PET-OMat-S (machine-learned potential) run on AlC2Nb2W (P3m1, No. 156) finished: lowest optical phonon at the zone centre (negative if imaginary) = 51.21 cm⁻¹
r²SCAN run on CrNi5 (Cmmm, No. 65) finished: density of states within about 0.4 eV of the Fermi level = 1.107 states/eV per atom, spin polarisation near the Fermi level = -1.20 %, largest spin moment on one atom = 2.482 μB
r²SCAN run on NNbO2Sr (I4cm, No. 108), uniaxial strain ε = -1% along [110] finished: volume = 13.4 Å³/atom
HSEsol run on MoNiPtTi (Pmmm, No. 47) finished: theoretical band gap = 0.00 eV
PET-OMat-S (machine-learned potential) run on Ca2S3Y (P-3m1, No. 164), uniaxial strain ε = +3% along [0001] finished: volume = 22.7 Å³/atom
GGA-PBEsol run on β-NOTa finished: formation energy = -2.07 eV/atom
BEEF-vdW run on NNi3 (P6322, No. 182), (10-10) biaxial strain, ε = +1.2% finished: volume = 10.2 Å³/atom
r²SCAN run on BiF6Tl (R-3, No. 148) (remark: doubtful: it relaxed to a cell whose proportions differ from the given one's by over 8%) finished: volume = 17.5 Å³/atom
mBEEF run on K2SnHfTeSe3 (Pm) (remark: doubtful) finished: mean electron effective mass = 0.55 m_e
BEEF-vdW run on BiGaO4 (Cmmm, No. 65), [100], [001] shear strain component = +4.5% (remark: doubtful) finished: lowest optical phonon at the zone centre (negative if imaginary) = 85.60 cm⁻¹
HISS run on RuTa5 (Cmmm, No. 65), uniaxial strain ε = +1.5% along [100] finished: theoretical band gap = 0.00 eV
GGA-PBEsol run on Al6CuPt2 (P-3m1, No. 164) finished: phonon-limited resistivity at 300 K = 8.0 μΩ cm
HSE run on C15 NbCr2 (Fd-3m), +0.8% uniaxial strain along [001] finished: density of states within about 0.2 eV of the Fermi level = 0.574 states/eV per atom, energy relative to the unstrained cell = 0.227 meV/atom, uniaxial stress, positive in tension = 0.653 GPa
AM05 run on CdLa3O (Pm-3m, No. 221), uniaxial strain ε = +2% along [110] finished: lowest optical phonon at the zone centre (negative if imaginary) = 68.04 cm⁻¹
HSE12s run on AlInMgSc (Pmmm, No. 47) finished: lowest optical phonon at the zone centre (negative if imaginary) = 141.6 cm⁻¹
vdW-DF-cx run on Cu2Ge2LaMg (P-3m1, No. 164) finished: density of states within about 0.2 eV of the Fermi level = 0.382 states/eV per atom